Calculated properties

At the r2SCAN+U fit to orders, Monte Carlo level, CoFe3Al2O8 (C2221, orthorhombic) (transition: Curie) shows a Curie temperature T_C by total-energy mapping of 158 K. According to r2SCAN+U+rVV10 fit to orders, Monte Carlo, CrMoBr2Cl4 (Fdd2, orthorhombic) (transition: Curie) has a Curie temperature T_C by total-energy mapping of 40 K. At the r2SCAN+U fit to orders, Monte Carlo level, RbCrF3 (P3121) (transition: Curie) shows a Curie temperature T_C by total-energy mapping of 77 K. At the r2SCAN+U fit to orders, Monte Carlo level, ZnFe2O4 (R3m) (transition: Curie) shows a Curie temperature T_C by total-energy mapping of 317 K. In experiments on ZnFe2O4 (Fd-3m), the Curie temperature is 60 °C, or 333 K (rapidly quenched, otherwise nonmagnetic). At the r2SCAN+U fit to orders, Monte Carlo level, Tl2CrBr4 (Cmce, orthorhombic) (transition: Curie) shows a Curie temperature T_C by total-energy mapping of 186 K. According to r2SCAN+U fit to orders, Monte Carlo, Cr2VWO8 (C2/m, monoclinic) (transition: Curie) has a Curie temperature T_C by total-energy mapping of 90 K. At the r2SCAN+U fit to orders, Monte Carlo level, Mn2FeCrO6 (Ibca) (transition: Curie) shows a Curie temperature T_C by total-energy mapping of 163 K. According to r2SCAN+U fit to orders, Monte Carlo, NiF3 (C2/c) (transition: Curie) has a Curie temperature T_C by total-energy mapping of 189 K.